Computed values

Task: estimate the HSE06 result for a neutral vacancy on the As sublattice (site 2 of 4) in In$_6$NPAs$_4$ (space group C2, monoclinic) (pure-element reservoirs, 36-atom supercell) (remark: doubtful: it includes the strain energy of another functional's geometry).
Answer: defect formation energy 2.8 eV